Task: estimate the r2SCAN meta-GGA result for Y5Mg4Au in P4/mmm.
Answer: DOS at EF 0.78 per eV per atom

Q: What does r2SCAN meta-GGA give for orthorhombic CaAu4Al in #63?
A: The DOS at EF is 0.27 per eV per atom.

Q: What does r2SCAN meta-GGA give for orthorhombic BiCuS in #62?
A: The DOS at EF is 0.031 per eV per atom.

Q: What does r2SCAN meta-GGA give for cubic CrMnIrAl in #216?
A: The DOS at EF is 0.42 per eV per atom.

Task: estimate the r2SCAN meta-GGA result for hexagonal TaPdCu in #187.
Answer: DOS at EF 0.69 per eV per atom

Q: What does r2SCAN meta-GGA give for hexagonal Mg4RhPtIn2 in #187?
A: The DOS at EF is 0.47 per eV per atom.

Q: What does r2SCAN meta-GGA give for Nb4GaC2 in R-3m?
A: The DOS at EF is 0.44 per eV per atom.

Q: What does r2SCAN meta-GGA give for orthorhombic La2Mg4NiPd in #38?
A: The DOS at EF is 0.56 per eV per atom.

Task: estimate the r2SCAN+rVV10 result for orthorhombic Dy5CoSb2 in #62.
Answer: DOS at EF 0.42 per eV per atom

Task: estimate the r2SCAN meta-GGA result for cubic Ta6RuGa in #200.
Answer: DOS at EF 0.58 per eV per atom

Q: What does r2SCAN meta-GGA give for Ta5Nb6Sb in Immm?
A: The DOS at EF is 1.15 per eV per atom.

Q: What does r2SCAN meta-GGA give for orthorhombic Tb3Ru4Si12 in #64?
A: The DOS at EF is 0.21 per eV per atom.

Task: estimate the r2SCAN meta-GGA result for tetragonal BaAuZn3 in #107.
Answer: DOS at EF 0.50 per eV per atom

Q: What does r2SCAN meta-GGA give for NbMoC in Fdd2?
A: The DOS at EF is 0.46 per eV per atom.

Q: What does r2SCAN+rVV10 give for rhombohedral In3Sn3Se8 in #166?
A: The DOS at EF is 0.48 per eV per atom.

Task: estimate the r2SCAN meta-GGA result for cubic NbCo2Zn in #225.
Answer: DOS at EF 0.30 per eV per atom

Q: What does r2SCAN+rVV10 give for monoclinic La2YScTe4 in #10?
A: The DOS at EF is 0.64 per eV per atom.

Q: What does r2SCAN meta-GGA give for monoclinic La5YS6 in #12?
A: The DOS at EF is 0.59 per eV per atom.

Task: estimate the r2SCAN meta-GGA result for LaCo2Ga in R-3m.
Answer: DOS at EF 0.46 per eV per atom

Q: What does r2SCAN meta-GGA give for monoclinic HfZrNiP in #11?
A: The DOS at EF is 0.46 per eV per atom.

Task: estimate the r2SCAN meta-GGA result for trigonal ScPd3Ga2 in #164.
Answer: DOS at EF 0.40 per eV per atom

Task: estimate the r2SCAN meta-GGA result for cubic Mg5Zn24 in #217.
Answer: DOS at EF 0.31 per eV per atom

Task: estimate the r2SCAN meta-GGA result for LaScS2 in R3m.
Answer: DOS at EF 0.28 per eV per atom

Q: What does r2SCAN meta-GGA give for NiCu6Ga in I4/mmm?
A: The DOS at EF is 0.35 per eV per atom.